Computed values

- Zr5Te4 (I4/m): r2SCAN mean imaginary relative permittivity ε″ due to interband transitions in the 800–2500 nm range 30.4, average 700–1350 nm optical absorption per particle volume for a small spherical nanoparticle in water 7.3 μm² per μm³, average 400–700 nm optical absorption per particle volume for a small spherical nanoparticle in water 19.8 μm² per μm³
- Lu3Ir2Ge3 (Cmcm): r2SCAN mean imaginary relative permittivity ε″ due to interband transitions in the 800–2500 nm range 27.3, average 700–1350 nm optical absorption per particle volume for a small spherical nanoparticle in water 6.3 μm² per μm³, average 400–700 nm optical absorption per particle volume for a small spherical nanoparticle in water 14.5 μm² per μm³